First-principles data

Crystal, Symmetry, Method, ΔE_mix vs. R-3m Ta2CrMn3 and R-3m Ta2CrCo3 [meV atom⁻¹], νH, "Speed of sound (longitudinal, polycrystalline) [km/s]", Shear sound speed (polycrystalline) [km/s], Debye temperature ΘD from the average sound velocity [K]
Ta2CrMnCo2, C2/m, DFT (PBEsol), -5.390, 0.299, 5.731, 3.069, 438.4